rev-vdW-DF2 predicts that SiHCl$_{3}$_ad on the NiSi(111) facet terminated by both Ni and Si in the presence of 7.8 preadsorbed nickel atoms per nm² (1.16 nm² cell) (remark: an adsorbed state may be short-lived; it may split as it lands) has a Bader charge on the adsorbate (net) of -0.28 e, a change in work function due to adsorption of 0.30 eV and an upper end of the adsorbate's harmonic vibrational spectrum of 1688 1/cm. rev-vdW-DF2 gives an ordered monolayer of the carboxylic acid C3H6O2 (R-COOH → RCOO* + ½ H2, R = ethyl) on clean Al(111) single-crystal surface (4.15 molecules per nm², 2 per cell) (remark: not checked against measurements) a bare-substrate work function of 4.23 eV. RPBE//r2SCAN+rVV10 gives the reaction SiH3(NiPr2) → SiH3* + NiPr2* (dissociative adsorption) on unpassivated Ta(110) surface (1.23 nm² cell) (remark: not checked against measurements; other bonds change too) an E$_{rxn}$ (product vs. separated reactants) of -1.83 eV. HSE06 hybrid DFT gives interstitial O in Zn4SeS3 (P-43m) (an ordered alloy) (remark: a lower state may be missing; a charge may not be stable; this method missed its lab check on levels) a zero-phonon line for electron capture in charge state +1 of 2.71 eV, a reorganization energy for electron capture by the q = +1 defect of 0.62 eV, an average phonon energy ⟨ħω⟩ for electron trapping at a defect of charge +1 of 65 meV, a lower bound on the electron–phonon coupling strength (Huang–Rhys S) for electron capture at defect charge +1 of 9.5, a classical electron capture barrier for charge state +1 of 1.76 eV and an emission peak energy for radiative electron capture in charge state +1 of 2.09 eV. spin-polarized r2SCAN+rVV10 on geometries relaxed without spin gives a parallel-plate capacitor of wurtzite-type Al$_{0.67}$Sc$_{0.33}$N(0001) with both Pt(111) plates grounded (8 cation planes thick, ordered alloy with zigzag chains of the rarer cation, fcc Pt strained to fit the film, abrupt single-domain model, polarized from bottom to top, with one N vacancy in the layer of cation plane 7 from the bottom, one per 55 Å², neutral cell) (remark: not checked against measurements) an uncorrected vacancy formation energy referenced to N$_{2}$ at 0 K of 3.79 eV. r2SCAN+rVV10 with HSE06 band edges predicts that Li on As's site in monoclinic As2Se3 (P21/c) (on the 4e site with 3 Se neighbours at a mean 2.42 Å) has a charge-state transition level (0/2+) referenced to the VBM of 0.49 eV, a charge-state transition level (0/2+) under the CBM of 1.51 eV, a charge-state transition level (2−/0) referenced to the VBM of 1.08 eV and a charge-state transition level (2−/0) under the CBM of 0.92 eV. a mean-field microkinetic model on RPBE//rev-vdW-DF2 (worse than guessing on published processes) predicts that thermal ALD of CoSi$_{2}$ on Si-terminated CoSi$_{2}$(111) using Co$_{2}$(CO)$_{8}$ and then Si$_{2}$H$_{6}$ (doses: 10 Pa for 2 s then 100 Pa for 10 s, with 5 s purges) (remark: this model missed its lab check; growth from the precursor alone may be false; the model has no sink for the precursor's carbon, so any that stays limits growth; unlimited, CVD-like growth from an endless supply of gas; the amount may depend on the film's assumed reach) has a net growth per cycle (GPC) of Co at 400 °C of 22 atoms/nm² and a net growth per cycle (GPC) of Si at 400 °C of 44 atoms/nm². r2SCAN+rVV10 predicts that the F-decorated V_S near the interface between amorphous SiO$_{2}$ and monolayer MoS$_{2}$ (1.5 Å into the monolayer MoS2 from interface 1) (remark: one site in one model; not checked against measurements) has a binding energy (positive if bound) relative to interstitial F 0.3 Å into the amorphous SiO2 (Fermi level at the VBM of monolayer MoS2) of 3.24 eV. HSE06 hybrid DFT gives an O vacancy in amorphous In-Zn oxide (In:Zn = 5:1) (mean over 7 sites with 4 In around the O site) (remark: a learned potential made the glass; not checked against measurements) a lowest one-hop vacancy diffusion barrier, q = +2 of 0.58 eV. optB88-vdW//rev-vdW-DF2 predicts that MoHCp(CO)3 adsorbed on Mo(110) precovered with 9.1 NH per nm² (1.75 nm² cell) (remark: the same calculation in rev-vdW-DF2 missed its lab check on clean surfaces; an adsorbed state may be short-lived; it may split as it lands; the layer has a lower arrangement that the search missed) has a ΔE$_{ads}$ (negative for stable adsorption) of -3.96 eV and an adsorption energy relative to that on the clean surface (positive = destabilized) of 1.28 eV. r2SCAN meta-GGA predicts that an O atom (bonded to 3 Ga; 2.45 Å from the defect) (the higher in coupling of 2 such) at an O vacancy holding one H (charge -1; as H on metal; the missing O was bonded to 3 Ga; nearest metals Ga at 1.7 Å, Ga at 1.9 Å, Ga at 2.1 Å, Ga at 3.1 Å and Ga at 3.3 Å) in amorphous Ga2O3 (remark: such values missed their lab check; a learned potential made the glass; metals trap two of the electrons; includes a lasting rearrangement of the glass) has an electric quadrupole coupling constant C_Q of the O-17 nucleus of 5.54 MHz and an electric field gradient asymmetry parameter of 0.43. PBEsol on HSE06 geometries predicts that the Hf$_{Al}$–O$_{i}$ complex in sapphire (Al$_{2}$O$_{3}$) (charge +2, spin 1/2, about C1 symmetry, nucleus: Al with 6 O at 1.75 to 1.93 Å, 1.78 Å from the atom with the most spin) has an e²qQ/h of ²⁷Al of -11.0 MHz and a ∫(ρ↑ − ρ↓) dV over the atom's Voronoi cell of -0.004 electrons. ωB97X-D3(BJ) predicts that the entrance-channel complex of the gas-phase Ga(C$_{2}$H$_{5}$)$_{2}$F + HF → Ga(C$_{2}$H$_{5}$)F$_{2}$ + C$_{2}$H$_{6}$ protolysis (singlet) has an entropy minus the summed entropies of the isolated reactants, all at 1 bar and 298 K of -136.2 J/(mol K), a r_F–H (extra reactant–reactant bond) of 1.50 Å, a bond order (Mayer) of the additional F···H bonding interaction between the reactants of 0.17 and a Hirshfeld charge of the first reactant fragment of -0.01 e. optB88-vdW//rev-vdW-DF2 gives the reaction Zr(CH3NCH2)* → Zr* + CH3NCH2* on Al-terminated D023-ZrAl3(110) (remark: the same calculation in rev-vdW-DF2 missed its lab check) a reaction barrier measured from the adsorbed reactant of 1.14 eV. HSE06 hybrid DFT gives the Be$_{Ga}$–F$_{i}$ complex in wurtzite GaN (P6$_{3}$mc) (in its lowest form at each charge) (remark: not checked against measurements) a formation energy relative to the unstrained crystal at -1.5% hydrostatic volume strain, defect charge 0 of 57 meV, a formation energy relative to the unstrained crystal at +1.5% hydrostatic volume strain, defect charge 0 of -59 meV, a change in defect formation energy at -2% biaxial strain in the (001) plane for charge state 0 of 237 meV, a change in defect formation energy at +2% biaxial strain in the (001) plane for charge state 0 of -235 meV, an E$_{form}$(ε = -1%) − E$_{form}$(ε = 0), uniaxial σ ∥ [100], q = 0, lowest-energy orientation of -46 meV and an E$_{form}$(ε = +1%) − E$_{form}$(ε = 0), uniaxial σ ∥ [100], q = 0, lowest-energy orientation of -86 meV. DFT (PBEsol) predicts that Ti substituting for Co at the coincidence interface of Si-terminated CoSi2(111) with Ti(0001) (one solute atom per 0.86 nm², matched at 7:12 surface cells, rotated by 10.9°, Ti strained by -2.2% and -2.2%) (remark: the same calculation in r2SCAN missed its lab check; an idealized interface, with no sites tried inside the Ti; the partner has distorted; the interface was relaxed in a higher electronic state; the conductor would break within itself first) has a change in Griffith work of interfacial separation per solute atom (Rice-Wang, negative if embrittling), solute on the CoSi$_{2}$ fracture surface of -0.05 eV. harmonic transition-state theory on RPBE//rev-vdW-DF2 predicts that the splitting of adsorbed Ta(CH$_{3}$)$_{3}$Cl$_{2}$ into adsorbed Ta(CH$_{3}$)$_{3}$Cl and one chlorine adatom on Al-terminated Al$_{3}$Ta(110) with aluminum predeposited at an areal density of 17.2 atoms/nm² (1.4 nm² cell) (remark: may be too fast, as any rise to the separated fragments isn't counted) has a log10 of the reaction probability per incident gas molecule at 300 °C of -13.4. r2SCAN+rVV10 predicts that the reaction Si-O + HCl → Si-Cl + H-O of one molecule with one Si-O bond in BPSG with an atomic ratio B:P:Si = 3:2:14 (modeled as Si$_{28}$B$_{6}$P$_{4}$O$_{75}$) (at one 1.62 Å bond picked for a low transition state, with the attacked Si bonded to 4 O, and the leaving O to 2 Si at an angle of 137° to the bond) (remark: barely checked against measurements; the glass is a bond-switching model; probably about 0.2 eV too low, to judge by coupled cluster on molecules; a higher saddle may lie on the way) has a reaction barrier measured from the free molecule and the empty glass of 0.74 eV and an energy barrier relative to the most stable pre-reaction complex at the bond of 1.33 eV. HISS gives N on O's site next to interstitial H in wurtzite ZnO (P63mc) (net spin 1 μB at charge +1 and 0 μB at charge 0, in a metastable form at charge 0) (remark: such values missed their lab check) a vertical luminescence energy for conduction-band electron capture, initial defect charge +1 of 1.13 eV, an optical ionization energy (vertical) for electron detrapping from charge 0 of 3.40 eV, a vertical photoluminescence energy for hole capture at charge 0 of 0.06 eV and an optical ionization energy (vertical) for hole detrapping from charge +1 of 2.33 eV. PBEsol on HSE06 geometries predicts that C on O's site next to Mg on Hf's site in monoclinic HfO2 (P21/c) (charge 0, spin 1, on the O site with 3 Hf at a mean 2.08 Å, about C1 symmetry, nucleus: O with 1 C at 1.33 Å, 1 Mg at 2.15 Å and 2 Hf at 2.18 to 2.73 Å, 1.33 Å from the atom with the most spin) (remark: the ground state is unsure) has a ¹⁷O isotropic hyperfine coupling constant of -4.56 MHz, an A$_{dip}$(¹⁷O) (A∥ = A$_{iso}$ + 2A_dip) of 12.0 MHz, a ¹⁷O C$_{Q}$ of -5.40 MHz and a ∫(ρ↑ − ρ↓) dV over the atom's Voronoi cell of 0.290 electrons. r2SCAN meta-GGA predicts that the Li$_{Zn}$–Li$_{Zn}$ complex in cubic ZnSe (charge 0) (remark: such values missed their lab check, which had only other elements) has a ΔE$_{B}$(Zn 2p) w.r.t. perfect bulk (initial-state approx., 1 atom, 5.0 Å from defect center) of -0.18 eV, a ΔE$_{B}$(Zn 2p) w.r.t. perfect bulk (initial-state approx., 1 atom, 5.1 Å from defect center) of -0.18 eV, an average change in zinc 2p binding energy from its perfect-crystal value for 2 atoms 5.2 Å from the defect center (initial-state approximation) of -0.06 eV, a ΔE$_{B}$(Zn 2p) w.r.t. perfect bulk (initial-state approx., 1 atom, 5.9 Å from defect center) of -0.14 eV and a ΔE$_{B}$(Zn 2p) w.r.t. perfect bulk (initial-state approx., 1 atom, 6.5 Å from defect center) of 0.63 eV. G0W0@ωB97X-D3(BJ)//ωB97X-D3(BJ) gives gaseous BMe(OtBu) (name: (tert-butoxo)(methyl)boron) (remark: not checked against measurements) an ionisation energy of occupied level 13, counted from the highest, degenerate levels grouped of 15.8 eV, an ionisation energy of occupied level 14, counted from the highest, degenerate levels grouped of 16.8 eV, an ionisation energy of occupied level 15, counted from the highest, degenerate levels grouped of 19.5 eV, an ionisation energy of occupied level 16, counted from the highest, degenerate levels grouped of 22.6 eV, an ionisation energy of occupied level 17, counted from the highest, degenerate levels grouped of 25.5 eV and an ionisation energy of occupied level 18, counted from the highest, degenerate levels grouped of 31.6 eV. DD-r2SCAN predicts that the point defect H$_{i}$ in sinoite (Si$_{2}$N$_{2}$O) (net spin 1 μB at charge 0 and 0 μB at charge -1) (remark: one charge is never the lowest (negative U); one vibration describes it poorly; the carrier moves to other atoms on the way, and a lower barrier may exist; such barriers missed their lab check, and real ones can be far lower) has a classical barrier to hole trapping by the defect in charge state -1, from configuration-coordinate curves of 1.56 eV and a hole capture barrier from Marcus theory (initial charge state -1) of 0.32 eV. PBEsol on rescaled r2SCAN geometries gives a free-standing (101) slab, 1.12 nm thick, of Mo$_{2}$N (I4$_{1}$/amd) (18 atomic layers, both faces Mo-terminated and cut 0.94 Å above the next Mo/N layer, 300 K, current along [010]) (remark: not checked against measurements) a ballistic conductance per unit width at E − E$_{F}$ = -0.2 eV of 6.49 G₀/nm, a ballistic conductance per unit width at E − E$_{F}$ = -0.1 eV of 6.03 G₀/nm, a ballistic conductance per unit width at E − E$_{F}$ = +0.1 eV of 6.43 G₀/nm and a ballistic conductance per unit width at E − E$_{F}$ = +0.2 eV of 6.37 G₀/nm. r2SCAN meta-GGA gives interstitial Ar in PtAl2 (Fm-3m) (most stable site, Ar takes a site of Pt and pushes that atom out, Ar next to 8 Al and 1 Pt, host Pt displaced off the lattice sites) (remark: rough, from a coarse k-mesh) a V$_{rel}$ of 29.1 Å3. ωB97M(2) with measured sublimation enthalpies and rev-vdW-DF2's formation energy of the solid gives the reaction Mo(N(CH$_{3}$)$_{2}$)4(g) + 4 Si$_{2}$Cl$_{6}$(g) → MoSi$_{2}$(s) + 6 SiCl$_{4}$(g) + 4 CH$_{3}$NCH$_{2}$(g) + 2 H$_{2}$(g) (remark: the same calculation in ωB97M-V missed its lab check) a heat of reaction at 298 K (ΔH) of 0.00 eV. r2SCAN ΔSCF on r2SCAN+rVV10 geometries gives an O atom (bonded to C and Si, and to Ru of the surface; one of 2 alike) of intact adsorbed Si(nPr)(OMe)3 on uncovered (0001) face of ruthenium (coverage 0.63 per nm²) (remark: not checked against measurements) a core-level O 1s binding-energy shift (relative to O bonded to C and Si in gaseous Si(nPr)(OMe)3, after adding the adsorbate-free surface's work function) of 0.20 eV, an initial-state part of the O 1s shift (relative to O bonded to C and Si in gaseous Si(nPr)(OMe)3, after adding the adsorbate-free surface's work function) of 2.74 eV and a final-state (screening) part of the O 1s shift (relative to O bonded to C and Si in gaseous Si(nPr)(OMe)3, after adding the adsorbate-free surface's work function) of -2.54 eV. RPBE//rev-vdW-DF2 gives Rh(C$_{2}$H$_{4}$)$_{2}$(acac) on Rh(211) with 5.6 CH$_{3}$ nm⁻² preadsorbed (1.78 nm² cell, acac: acetylacetonate) (remark: the same calculation in rev-vdW-DF2 missed its lab check on clean surfaces) a ΔE$_{ads}$ (negative for stable adsorption) of 2.84 eV. DD-PBE0 on HSE06 geometries predicts that the N$_{O}$–Y$_{Zr}$ complex in ZrSiO$_{4}$ (I4$_{1}$/amd) (charge 0, spin 1, about Cs symmetry, nucleus: N with 1 Si at 1.78 Å, 1 Zr at 2.26 Å and 1 Y at 2.69 Å, part of the defect and with the most spin) has a ¹⁴N isotropic hyperfine coupling constant of 19.3 MHz, a ¹⁴N anisotropic hyperfine constant b (A∥ = a + 2b) of -21.0 MHz, a C$_{Q}$(¹⁴N) of -5.41 MHz and a ∫(ρ↑ − ρ↓) dV over the atom's Voronoi cell of 1.701 electrons. r2SCAN+rVV10 predicts that the reaction SiH2Cl* → SiH2* + Cl* (decomposition of an adsorbed fragment; the group's Cl moves to a surface Si atom that is three or more bonds from its site, and its Si atom bonds to a surface Si atom that is two bonds from its site) at the two atoms of one dimer (Si-SiH2Cl and Si-Cl) on otherwise clean Si(001)-2×1 with in-plane strain ε∥ = −3.0% (2.22 nm² cell) (remark: this method missed its lab check on barriers; a state with two lone dangling bonds may have a lower, spin-polarized form; the reference surface relaxed to a lower form) has an E$_{a}$ of 0.40 eV and a backward reaction barrier of 0.93 eV. r2SCAN meta-GGA gives amorphous Zr$_{2}$Al$_{2}$O$_{7}$ with one added Co atom (charge 0, mean over cells' lowest sites) (remark: not checked against measurements; a learned potential made the glass; charge or spin leaves the guest in some cells) an insertion energy relative to bulk Co of 2.41 eV and an insertion energy relative to an isolated Co atom of -2.22 eV. r2SCAN meta-GGA gives a free-standing (111) slab, 1.09 nm thick, of Nb$_{3}$Al (Pm$\bar{3}$n) (15 atomic layers, both faces Al-terminated, 300 K, current along [10-1]) (remark: not checked against measurements) a ballistic conductance per unit width at E − E$_{F}$ = -0.2 eV of 3.90 G₀/nm, a ballistic conductance per unit width at E − E$_{F}$ = -0.1 eV of 3.38 G₀/nm, a ballistic conductance per unit width at E − E$_{F}$ = +0.1 eV of 3.05 G₀/nm and a ballistic conductance per unit width at E − E$_{F}$ = +0.2 eV of 2.76 G₀/nm.